DFT results

crystal  symmetry  case  functional  remark  result
CaPb3  Pm-3m, #221  -  LDA  doubtful  DOS within ~0.2 eV of E_F 0.384 states/eV per atom; ⟨v_F⟩ 4.788 10⁵ m/s
Pb3Si  R3m  -  MACE-MPA-0 (machine-learned potential)  -  polycrystalline shear modulus in the Voigt-Reuss-Hill approximation 5.83 GPa; modulus of elasticity (Hill average) 16.57 GPa; elastic tensor component C11 43.62 GPa; elastic tensor component C12 28.82 GPa; elastic tensor component C13 30.38 GPa; elastic tensor component C33 45.28 GPa
K2SbNbO6  P4/mmm  at 15 GPa  PBEsol  -  dilatation ΔV/V -6.882 %
MgPb  P4/mmm, #123  biaxially strained by +1.2% in the (001) plane  PBE  without LO-TO splitting  highest optical phonon frequency at Γ 138 cm⁻¹